DFT results

At the r2SCAN level, Sr2ZnIn (P4/mmm) shows a permittivity at 633 nm (ε1) of -6.8 and a permittivity at 633 nm (ε2) of 14.
According to r2SCAN, Zr6NbIr5 (Cmmm) has a permittivity at 633 nm (ε1) of -4.0 and a permittivity at 633 nm (ε2) of 26.
According to r2SCAN, HfGa2Al (I-4m2) has a permittivity at 633 nm (ε1) of 15 and a permittivity at 633 nm (ε2) of 18.
At the r2SCAN level, TbAuGe (P63mc) shows a permittivity at 633 nm (ε1) of 20 and a permittivity at 633 nm (ε2) of 42.
According to r2SCAN, Ti4AlPN2 (P-6m2) has a permittivity at 633 nm (ε1) of 6.1 and a permittivity at 633 nm (ε2) of 22.
At the r2SCAN level, Y3HgCd3Ga2 (P-62m) shows a permittivity at 633 nm (ε1) of 6.2 and a permittivity at 633 nm (ε2) of 25.
According to r2SCAN, Sc5Rh4In (P4/mmm) has a permittivity at 633 nm (ε1) of -3.2 and a permittivity at 633 nm (ε2) of 13.
According to r2SCAN, Sc3Ag4Si4 (Immm) has a permittivity at 633 nm (ε1) of 1.8 and a permittivity at 633 nm (ε2) of 17.